Computed values

| formula | symmetry | method | calculated bandgap [eV] |
|---|---|---|---|
| TiV2WN4 (titanium vanadium tungsten nitride) | Pmm2 | WC | 0.00 |
| BaSrHf2O6 (barium strontium hafnium oxide) | P4/mmm | PBE0@PBE | 6.16 |